DFT results

[DFT (LDA)] Hf2Si3C5 (R3m, rhombohedral): average DOS within approximately ±0.2 eV of the Fermi level = 0.269 states/eV per atom